When Kr in P6_3/mmc (pressure: 8 GPa) is calculated with r2SCAN+D3(BJ), the relative enthalpy ΔH vs. the face-centered cubic structure is -0.090 meV per atom.
We ran HISS on Xe in R-3m (pressure: 4 GPa) (remark: doubtful: it includes the strain energy of another functional's geometry) and found that its relative enthalpy ΔH vs. the face-centered cubic structure is -0.020 meV per atom.